Computed values

Au3P11 [Cm, no. 8] was studied in DFT (r2SCAN), where its 44 component of the elastic stiffness tensor in Voigt notation equals 50.2 GPa, its 55 component of the elastic stiffness tensor in Voigt notation equals 39.3 GPa, its 66 component of the elastic stiffness tensor in Voigt notation equals 34.9 GPa, its 15 component of the elastic stiffness tensor in Voigt notation equals 13.4 GPa, its 25 component of the elastic stiffness tensor in Voigt notation equals -0.1 GPa and its 35 component of the elastic stiffness tensor in Voigt notation equals -0.2 GPa.